With DD-PBE0 on HSE06 geometries, we obtain for the complex formed by an Al-for-B substitution and B on the N site (AlB–BN) in h-boron nitride (space group #194) (at the measured lattice, charge +3, spin 1/2, about Cs symmetry, nucleus: B with 3 N at 1.56 to 1.57 Å and 1 Al at 2.13 Å, part of the defect and with the most spin) an a_iso(¹¹B) of 144 MHz, a ¹¹B anisotropic hyperfine constant b (A∥ = a + 2b) of 34.0 MHz, a boron-11 quadrupole coupling constant (QCC) of -0.27 MHz and a local spin population from Voronoi analysis of 0.495 electrons.

With r2SCAN on HSE06 geometries, we obtain for the complex formed by a substitutional Au impurity and a substitutional Ge impurity (AuSi–GeSi) in diamond cubic elemental silicon (charge +1, spin 1, about Cs symmetry, nucleus: Si with 4 Si at 2.34 to 2.36 Å, 3.88 Å from the atom with the most spin, mean of 2 alike) (remark: the ground state is unsure; the isotropic part lacks core polarization) an isotropic hyperfine interaction with the ²⁹Si nucleus of -7.23 MHz and an anisotropic HF interaction constant b for ²⁹Si (defined by A∥ = a + 2b) of -2.06 MHz.

With r2SCAN on HSE06 geometries, we obtain for a S-for-O substitution (SO) in α-aluminum(III) oxide (space group #167) (charge +1, spin 1/2, about C2 symmetry, nucleus: Al with 5 O at 1.77 to 2.09 Å and 1 S at 2.28 Å, 2.28 Å from the atom with the most spin, mean of 2 alike) (remark: this charge is never the stable one; the isotropic part lacks core polarization) a ²⁷Al isotropic hyperfine coupling constant of 0.18 MHz and a ²⁷Al anisotropic hyperfine constant b (A∥ = a + 2b) of 2.53 MHz.

Calculations on thermal ALD of TiSi2 on Si-terminated C49-TiSi2(021) (axes a < c < b) from Ti(CH3)2Cp2, then SiH3CH3 (doses: 10 Pa for 2 s then 100 Pa for 10 s, with 5 s purges) with a mean-field microkinetic model on r2SCAN+rVV10//rev-vdW-DF2 (worse than guessing on published processes) (remark: this model missed its lab check; the model has no sink for the precursor's carbon, so any that stays limits growth; no growth of TiSi2, with solid SiC favoured; that may be false, as this functional puts deposition too far uphill) yield a net Si growth per cycle at 400 °C of 0.00 atoms/nm² and a net Ti growth per cycle at 400 °C of 0.00 atoms/nm².

With HSE06 on r2SCAN geometries, we obtain for a Zn atom (bonded to 4 O; 2.23 Å from the defect) at interstitial H (charge +1; as a hydroxyl; nearest metals Zn at 2.2 Å, Zn at 2.4 Å, Zn at 2.6 Å, Zn at 2.7 Å and In at 2.8 Å) in a-InZnO (In:Zn = 1:5) (remark: such values missed their lab check; a learned potential made the glass) a zinc-67 quadrupolar coupling C_Q of -13.3 MHz.

Calculations on aluminum and molybdenum co-doped o-Hf0.5Zr0.5O2 (Pbcn), dopant contents 12.5% Al and 6.25% Mo of cation sites (zero external stress, random alloy modelled by one Hf13Zr13Al4Mo2O64 SQS) with HSE06 on r2SCAN+rVV10 geometries (remark: not checked against measurements) yield a computed energy band gap (counting any defect levels) of 3.20 eV.

Calculations on an O atom (neighbours In at 2.08 Å (which has 5 O), In at 2.12 Å (5 O), In at 2.12 Å (5 O); 2.68 Å from the defect) at an O vacancy (charge +2; the missing O was bonded to 3 In; nearest metals In at 2.4 Å, In at 2.6 Å, In at 2.8 Å, In at 2.8 Å and Ga at 2.9 Å) in a-InGaO (In:Ga = 3:1) with r2SCAN with a full core hole (remark: such values missed their lab check; a learned potential made the glass) yield a shift in the O K-edge absorption threshold with respect to the same atom without the defect of -0.38 eV and an O K-edge XANES centroid shift (same atom, with defect minus without) of -0.19 eV.

With r²SCAN, we obtain for an In atom (bonded to 6 O; 3.80 Å from the defect) at an O vacancy holding one H (charge +1; as H on metal; the missing O was bonded to 1 In, 1 Ga and 1 Zn; nearest metals Ga at 1.7 Å, In at 2.0 Å, Zn at 3.2 Å, Ga at 3.2 Å and In at 3.7 Å) in amorphous In-Ga-Zn oxide (In:Ga:Zn = 3:2:1) (remark: such values missed their lab check, which had only other elements; a learned potential made the glass; includes a lasting rearrangement of the glass) an indium-115 quadrupolar coupling C_Q of 113 MHz and an EFG asymmetry parameter η of 0.74.

Calculations on tetragonal barium metatitanate(1 0 0) surface (space group #99) (tetragonal perovskite structure, 15.9 Å slab, relaxed in the 1×1 cell, cut between atomic planes 1.99 Å apart, with Ti and O outermost on one side and Ba and O on the other, on the side cut with Ba and O outermost, for the O atom 1.90 Å below the outermost atom) with r²SCAN (remark: in r2SCAN the structure is unstable, or nearly so, even before it's strained; may depend on the slab's thickness) yield an out-of-plane displacement Δz from the bulk site (positive outward) of 0.04 Å, an in-plane displacement from the bulk position of 0.02 Å, a net Bader charge of -1.29 e and a shortest O-Ti interatomic distance of 1.858 Å.

Calculations on the complex formed by a Ga-for-Si substitution and a Cu interstitial (Ga_Si–Cu_i) in low quartz (silicon(IV) oxide) (charge -1, spin 1/2, about C1 symmetry, nucleus: O with 1 Si at 1.60 Å, 1 Ga at 1.85 Å and 1 Cu at 1.96 Å, 1.96 Å from the atom with the most spin) with PBEsol on HSE06 geometries (remark: this charge is never the stable one) yield an isotropic hyperfine parameter a for ¹⁷O of -58.5 MHz, an anisotropic part b of the ¹⁷O hyperfine interaction (A∥ = a_iso + 2b) of -4.57 MHz and a local spin population from Voronoi analysis of 0.035 electrons.

With r2SCAN + T-matrix, we obtain for a K-for-Si substitution (KSi) in beta-trisilicon tetranitride (charge state -3, K relaxed off-center, resembling an interstitial–vacancy pair) (remark: not checked against measurements; the defect's scattering is probably a little low; a charged defect's resonance can depend on the cell's size; this method makes the pure crystal's conductivity far too high; rough, as a distortion around the defect is nearly unstable) a ν_res, lowest resonant scattering frequency of phonons, sharp or broad, from phase shifts of 3.0 THz.

Calculations on a W atom (in Cl4W; bonded to 4 Cl, and to 4 W of the surface) of reacted WCl6 (split into Cl4W (on W) and 2 × Cl (on W)) on clean W(110) (coverage 0.88 × 10¹⁴ cm⁻²) with r2SCAN on r2SCAN+rVV10 geometries (remark: other products may be lower) yield a ground-state Bader charge of W of 0.93 e, a q_Bader(W) with the core hole (hole charge included) of 0.53 e and a number of electrons gained by the adsorbate on core-hole formation from Bader analysis, which overestimates the charge transfer of 1.24.

With HSE06-D3(BJ)//r2SCAN+rVV10, we obtain for the ligand transfer F* + AlCl(CH3)2 → CH3* + AlFCl(CH3), which hands CH3 to a top In atom (originally bonded to 6 F; already with 1 CH3 in place of as many F) on InF3(01-12) (1.17 nm² cell) (remark: not checked against measurements; other bonds change too) an energy change of reaction, separated reactants to products after desorption of -0.17 eV, an energy change from the separated reactants to the products as adsorbed, desorption not included of -2.00 eV and an E_des of the gaseous product of 1.83 eV.

With LAK on r2SCAN geometries, we obtain for an In atom (bonded to 5 O; 3.42 Å from the defect) at an O vacancy with one H 2.7 Å away (charge -1; as H on metal; the missing O was bonded to 2 In and 2 Zn; the metals nearest to the vacant site are In at 1.7 Å, Zn at 1.9 Å, In at 2.0 Å, Zn at 2.7 Å and Ga at 3.6 Å) in amorphous indium gallium zinc oxide with an atomic ratio of In:Ga:Zn = 5:1:6 (remark: such values missed their lab check, which had only other elements; a learned potential made the glass; it may ionize in a larger cell; metals trap two of the electrons, and in HSE06 such forms are almost never as stable as charge +1) an indium-115 quadrupolar coupling C_Q of 182 MHz.

Calculations on wurtzite AlN with O on 6.25% of the anion sites and compensating vacancies on 2.08% of the cation sites ((0001) film at -2% biaxial strain, Al47N45O3 cell, lowest unconstrained path found for polarization reversal in 48 formula units) with HSE06 on r2SCAN+rVV10 geometries yield a computed energy band gap (at the transition state) of 4.85 eV.

Calculations on CoCl2* dissociation to CoCl* and Cl* on the Co/Si-terminated CoSi(100) surface at a preadsorbed N(CH3)2 coverage of 3.4 nm⁻² (surface cell area 1.17 nm²) with rev-vdW-DF2 (remark: this method puts whole depositions too far uphill) yield a reaction energy relative to isolated adsorbed species, without coadsorbate interactions of -0.65 eV.

Calculations on the surface reaction BHN(C(CH3)(NCH3))(CH3)(ads) → Me-amd(ads) + BH(ads) on Ru(10-11) (Me-amd: N,N'-dimethylacetamidinate) with rev-vdW-DF2 (remark: this method missed its lab check) yield a reaction barrier measured from the adsorbed reactant of 1.07 eV.

Calculations on an Os-for-Ga substitution (OsGa) in zincblende gallium monoarsenide (M_tot = 0 μ_B at q = +1, M_tot = 1 μ_B at q = 0) with r2SCAN + one-dimensional multiphonon theory with HSE06 coupling (remark: from an extrapolated curve; other routes probably dominate; such values missed their lab check badly, and real capture can be far faster) yield an electron capture cross-section σn at 300 K via direct multiphonon emission, defect charge q = +1 before capture of 2e-16 cm².

With PBEsol ΔSCF on r2SCAN+rVV10 geometries, we obtain for a surface C atom (bonded to H and 3 Si; level with the adsorbate-free surface's top heavy atom) beside reacted H2O (split into OH (on Si) and H (on C)) on non-passivated (11-20) surface of 4H-SiC (coverage 0.93 × 10¹⁴ cm⁻²) (remark: other products may be lower) a C 1s BE (vs. E_vac of the adsorbate-free surface, one-point calibration to experiment) of 288.94 eV and a C 1s core-level shift with respect to the substrate line of 0.84 eV.

With rev-vdW-DF2, we obtain for CCHCC on Al/Ir-terminated IrAl(110) at an initial Al adatom coverage of 15.6 × 10¹⁴ cm⁻² (surface cell area 1.02 nm²) (remark: an adsorbed state may be short-lived) a work function shift upon adsorption of -0.27 eV and a maximum harmonic vibrational wavenumber of the adsorbate of 3088 cm-1.

Calculations on the etch step (*Ge)2Ge(OH)2 + H2O(g) + H2O(g) → (*Ge)Ge(OH)3 + *GeH + H2O(g) (H2O breaking the Ge-Ge back bond, with a second H2O as the proton's relay; once the site has reacted with 1 H2O) on Ge(111) surface with each topmost Ge atom bonded to one H atom (1.25 nm² surface cell) with r2SCAN+rVV10 yield a TS imag. freq. (lower limit) of 899 cm-1.

Calculations on Ca on Sn's site in rutile SnO2 (space group P42/mnm) (charge -1, spin 1/2, about Cs symmetry, nucleus: O with 3 Sn at 2.07 to 2.10 Å, 2.84 Å from the atom with the most spin, mean of 2 alike) with HSE06 yield a p contribution to the site's PAW-sphere spin magnetisation of 0.019 electrons.

Calculations on Sr/1T-TiS2 monolayer with one upper-face S monovacancy (one Sr atom, no substrate) (at the top of the penetration barrier) with r2SCAN+rVV10 yield an E_def(sheet) of 4.76 eV.

Calculations on perovskite CaTiO3 with 1 Bi for Ca and 1 Sc for Ti in 8 formula units (one quasi-random cell, stress-free, space group P1, pseudocubic axes a ≤ b ≤ c) with PBEsol (remark: not checked against measurements; the perovskite cell's tilts and polarity may come from its cation order) yield an average cation–anion–cation bond angle between linked octahedra of 152.5 degrees and a max. cell-angle deviation from 90° of 1.3 degrees.

Calculations on the complex formed by a Ca-for-Hf substitution and a Li interstitial (Ca_Hf–Li_i) in monoclinic hafnium(IV) oxide (space group #14) (charge 0, spin 1/2, about C1 symmetry, nucleus: Hf with 7 O at 2.07 to 2.17 Å, 2.07 Å from the atom with the most spin) with PBEsol on HSE06 geometries (remark: this charge is never the stable one) yield a local spin population from Voronoi analysis of -0.012 electrons.

Calculations on interstitial C next to a vacancy of Lu in LuSi (space group Cmcm) (in a hole beside the vacant site) with LAK + defect scattering theory (remark: not checked against measurements; probably only metastable against splitting into two defects) yield a direction-averaged residual resistivity per atomic percent in the dilute limit of 77.5 μΩ cm per at.%.

With r²SCAN, we obtain for Co on Y's site in cubic Y2O3 (space group Ia-3) (in its lowest form at each charge) (remark: not checked against measurements) an acceptor ionization energy (-/0) of 1.77 eV, a linear pressure coefficient of ε(0/-1) − E_VBM of 37 meV/GPa and a d(EC − ET)/dp, 0/-1 level of -10 meV/GPa.

With r2SCAN+rVV10 on rescaled r2SCAN geometries, we obtain for N trapped at a vacancy in Os (space group P63/mmc) (vacancies in equilibrium, under 1 bar each of NH3 and H2, if no compound forms) (remark: not checked against measurements) a log₁₀ solubility of N (N/host atomic ratio) at 100 °C of -67.2, a log₁₀ solubility of N (N/host atomic ratio) at 400 °C of -36.5 and a log₁₀ solubility of N (N/host atomic ratio) at 800 °C of -22.1.

With HSE06 + transition-state theory with a kT/h prefactor, we obtain for a near-interface Si dangling bond backed by three O, SiO2 on Si0.75Ge0.25(110) strained to Si (4.3 Å into the amorphous SiO2 from interface 2, total charge 0, reaction: Si-H → bare Si + H on a nearby anion) (remark: one path at one site in one model; this method missed its lab check) a common logarithm of the forward rate coefficient in s⁻¹, with zero-point correction, at 125 °C of -33.6 and a common logarithm of the forward rate coefficient in s⁻¹, with zero-point correction, at 400 °C of -14.4.

Calculations on Si interstitial near the SiO2/Si3N4 interface (2.3 Å deep in a-Si3N4 from interface 1, 2 N bonded in charge state +2, 1 N + 3 Si bonded in charge state -2) with HSE06 (remark: one site in one model; the defect moves or rebonds away from this site) yield a total spin moment in charge state -2 of 0.00 Bohr magnetons, a d_min of the Si atom (bond to N, q = -2) of 1.717 Å and a q_IAO(Si), charge state -2 of 0.29 e.

With HSE06-D3(BJ) on r2SCAN+rVV10 geometries, we obtain for a parallel bilayer of H-WTe2 on ZrS2 sliding from AbC AbA to AbC BcB stacking (sites lettered from the bottom, anions in capitals, strained to a common lattice) (remark: not checked against measurements; rough, as the gap is nearly or fully closed) a change in the electrostatic potential discontinuity, top-side minus bottom-side vacuum of -27.2 mV and a switchable 2D polarisation (half the magnitude of the change in vertical dipole per unit area) of 0.121 pC/m.

With r²SCAN, we obtain for an O atom (bonded to 1 In, 2 Ga and 1 Zn; 3.20 Å from the defect) at an O vacancy holding one H (charge -1; as H on metal; the missing O was bonded to 1 In, 1 Ga and 1 Zn; nearest metals Ga at 1.7 Å, Zn at 1.7 Å, In at 2.4 Å, Ga at 2.6 Å and In at 2.9 Å) in amorphous InGaZnO4 (remark: not checked against measurements; a learned potential made the glass; it may ionize in a larger cell; metals trap two of the electrons, and in HSE06 such forms are almost never as stable as charge +1; without the cell's charged background, about 0.2 eV higher per unit of positive charge; with the core hole its sign may differ) an initial-state ΔBE(O 1s) vs. the O mean in the defect-free film of -0.35 eV and an O 1s binding energy shift without final-state effects, relative to the same atom in the absence of the defect of -0.29 eV.